PtAg4Au7 in P-1 by DFT (r2SCAN) => electric field gradient Vzz at Pt 3.47 ×10²¹ V/m², platinum electric field gradient (EFG) asymmetry parameter 0.19
La5IrSn2 in Pbam by DFT (r2SCAN) => electric field gradient Vzz at Ir 49.6 ×10²¹ V/m², iridium electric field gradient (EFG) asymmetry parameter 0.08, magnitude of e²qQ/h at the Ir site 978 MHz, maximum iridium nuclear quadrupole resonance (NQR) frequency 489 MHz
Ti2Au2In in P4/mbm by DFT (r2SCAN) => electric field gradient Vzz at Au -10.8 ×10²¹ V/m², gold electric field gradient (EFG) asymmetry parameter 0.00
MgCrIr4Ga2 in P4/mmm by DFT (r2SCAN) => electric field gradient Vzz at Cr 0.60 ×10²¹ V/m²
BaSrAgAu in Amm2 by DFT (r2SCAN) => electric field gradient Vzz at Au -12.9 ×10²¹ V/m², gold electric field gradient (EFG) asymmetry parameter 0.01
IrIn8Bi2 in P-1 by DFT (r2SCAN) => electric field gradient Vzz at Ir 5.15 ×10²¹ V/m², iridium electric field gradient (EFG) asymmetry parameter 0.31, magnitude of e²qQ/h at the Ir site 102 MHz, maximum iridium nuclear quadrupole resonance (NQR) frequency 51.6 MHz
Cu6AuZn in P-6m2 by DFT (r2SCAN) => electric field gradient Vzz at Au 4.24 ×10²¹ V/m², gold electric field gradient (EFG) asymmetry parameter 0.00, magnitude of e²qQ/h at the Au site 56.1 MHz, maximum gold nuclear quadrupole resonance (NQR) frequency 28.1 MHz
C12H10Hg in P2_1/c by r2SCAN+rVV10 => electric field gradient Vzz at Hg -124 ×10²¹ V/m², mercury electric field gradient (EFG) asymmetry parameter 0.13, magnitude of e²qQ/h at the Hg site 1163 MHz, maximum mercury nuclear quadrupole resonance (NQR) frequency 583 MHz
RhPt2Ge4 in C2/m by DFT (r2SCAN) => electric field gradient Vzz at Pt 17.0 ×10²¹ V/m², platinum electric field gradient (EFG) asymmetry parameter 0.48
Zr3NiPt2Zn3 in P-62m by DFT (r2SCAN) => electric field gradient Vzz at Pt 30.9 ×10²¹ V/m², platinum electric field gradient (EFG) asymmetry parameter 0.00
MnAlIrO6 in P-31c by r2SCAN+U => electric field gradient Vzz at Mn 0.00 ×10²¹ V/m², magnitude of e²qQ/h at the Al site 0.289 MHz, maximum aluminum nuclear quadrupole resonance (NQR) frequency 0.087 MHz, electric field gradient Vzz at Ir 14.8 ×10²¹ V/m²
Au2ZnGa in C2/c by DFT (r2SCAN) => electric field gradient Vzz at Au -16.4 ×10²¹ V/m², gold electric field gradient (EFG) asymmetry parameter 0.30, magnitude of e²qQ/h at the Au site 217 MHz, maximum gold nuclear quadrupole resonance (NQR) frequency 110 MHz
Ca8MgPt2 in C2/m by DFT (r2SCAN) => electric field gradient Vzz at Pt -4.69 ×10²¹ V/m², platinum electric field gradient (EFG) asymmetry parameter 0.21
ZrHg2In in P4/mmm by DFT (r2SCAN) => electric field gradient Vzz at Hg 23.8 ×10²¹ V/m², mercury electric field gradient (EFG) asymmetry parameter 0.24
La8RuAg2C in P-1 by DFT (r2SCAN) => electric field gradient Vzz at C 0.36 ×10²¹ V/m², carbon electric field gradient (EFG) asymmetry parameter 0.03
LaVOSe2 in C2/m by DFT (r2SCAN) => electric field gradient Vzz at La 11.3 ×10²¹ V/m², lanthanum electric field gradient (EFG) asymmetry parameter 0.14, magnitude of e²qQ/h at the La site 56.3 MHz, maximum lanthanum nuclear quadrupole resonance (NQR) frequency 12.0 MHz, electric field gradient Vzz at O -2.08 ×10²¹ V/m², oxygen electric field gradient (EFG) asymmetry parameter 0.57